| Compound | Space group | Case | Theory | Result |
|---|---|---|---|---|
| AgAuCu2Sn2 | P4/mmm | 2 + 2 superlattice | r²SCAN | theoretical density 10.20 g/cm^3; average nearest-neighbour interatomic distance 2.706 angstrom; cell parameter a 4.124 angstrom; cell length c 12.81 angstrom; average distance from Ag to its 9 nearest neighbors 2.790 angstrom; average distance from Au to its 9 nearest neighbors 2.801 angstrom |
| C1 Si3 Sn2 | No. 119 | - | GGA-PBEsol | theoretical density 4.600 g/cm^3; average nearest-neighbour interatomic distance 2.287 angstrom; cell parameter a 3.756 angstrom; cell length c 17.08 angstrom; average distance from C to its 4 nearest neighbors 2.063 angstrom |
| ordered Mg0.25Cd0.25Zn0.5O | No. 123 | (1,1) superlattice | DFT-LDA | theoretical density 6.686 g/cm^3; average nearest-neighbour interatomic distance 2.079 angstrom; cell parameter a 3.082 angstrom; cell length c 8.665 angstrom; average distance from Mg to its 6 nearest neighbors 2.127 angstrom; average distance from Cd to its 6 nearest neighbors 2.224 angstrom |
| ordered TiTa0.5Nb0.5SiGe | No. 25 | (1,1) superlattice | GGA-PBE | theoretical density 7.351 g/cm^3; average nearest-neighbour interatomic distance 2.699 angstrom; cell parameter a 2.968 angstrom; b-axis length 8.421 angstrom; cell length c 5.160 angstrom; average distance from Ta to its 12 nearest neighbors 2.856 angstrom |
| Pb3CdTe2Se2 | Cm | 1 + 1 superlattice | r²SCAN | theoretical density 7.835 g/cm^3; average nearest-neighbour interatomic distance 3.022 angstrom; cell parameter a 14.59 angstrom; b-axis length 4.412 angstrom; cell length c 7.672 angstrom; angle β between the conventional lattice vectors a and c 100.1 ° |
| PbMgSe2 | P63mc | - | r²SCAN | theoretical density 5.045 g/cm^3; average nearest-neighbour interatomic distance 2.665 angstrom; cell parameter a 4.266 angstrom; cell length c 16.26 angstrom; average distance from Pb to its 4 nearest neighbors 2.970 angstrom |
| ordered AgGa0.5Al0.5S2 | No. 82 | - | GGA-PBEsol | theoretical density 4.399 g/cm^3; average nearest-neighbour interatomic distance 2.327 angstrom; cell parameter a 5.640 angstrom; cell length c 10.46 angstrom; average distance from S to its 4 nearest neighbors 2.390 angstrom |
| SnPbZrRuO6 | R3m | 2 + 2 superlattice | GGA-PBE | theoretical density 7.396 g/cm^3; average nearest-neighbour interatomic distance 2.098 angstrom; cell parameter a 5.762 angstrom; cell length c 28.78 angstrom; average distance from Pb to its 3 nearest neighbors 2.551 angstrom; average distance from Sn to its 3 nearest neighbors 2.366 angstrom |